Crystal, System, Functional, Result
gaseous AuCl(PH3)⁺, "doublet, cation of: chloro(phosphine)gold", ωB97X-D3(BJ), distance between the gold and chlorine atoms 2.270 Å; distance between the gold and phosphorus atoms 2.296 Å; Cl–Au–P angle 179 deg
gaseous AuCl(thf), thf: tetrahydrofuran, PBE0-D3(BJ), Au-Cl internuclear separation (center-ligand) 2.210 Å; Au-O internuclear separation (center-ligand) 2.099 Å; partial charge on the central Au from IAO population analysis 0.36 e; Bader charge of the central Au atom 0.33 e
gaseous AuCl(N2), -, PBE0-D3(BJ), Au-Cl internuclear separation (center-ligand) 2.202 Å; Au-N internuclear separation (center-ligand) 1.949 Å; partial charge on the central Au from IAO population analysis 0.49 e; Bader charge of the central Au atom 0.46 e